Computed values

A Ga atom (bonded to 5 O; 3.56 Å from the defect) at an O vacancy holding two H (charge 0; as two H on metals; the missing O was bonded to 2 In and 1 Ga; nearest metals In at 2.0 Å, Ga at 2.0 Å, In at 2.9 Å, Ga at 3.6 Å and Ga at 3.9 Å) in amorphous InGaZnO4 was studied in LAK on r²SCAN geometries (remark: such values missed their lab check; a learned potential made the glass; includes a lasting rearrangement of the glass; the sign means little, as η is near 1), where its ⁷¹Ga QCC (C_Q) equals -20.5 MHz.